Calculated properties

* Hf$_2$Ti$_5$Al$_{13}$ (space group Pmm2): DFT-r2SCAN formation energy -0.46 eV per atom
* W$_3$Se$_2$Br$_2$ (space group P$\bar{1}$): r2SCAN+rVV10 formation energy -0.36 eV per atom
* AlTeI (space group Pmmn): rev-vdW-DF2 formation energy -0.42 eV per atom
* K$_3$SbO$_4$ (space group P2/c): r2SCAN+rVV10 formation energy -1.76 eV per atom
* Sn2O3 (space group P42/m): DFT-r2SCAN formation energy -1.62 eV per atom
* BaNiSi (space group Pnma): DFT-r2SCAN formation energy -0.52 eV per atom
* TlCaI3 (space group Cmcm): r2SCAN+rVV10 formation energy -1.41 eV per atom
* Sr2OI2 (space group Ibam): DFT-r2SCAN formation energy -2.40 eV per atom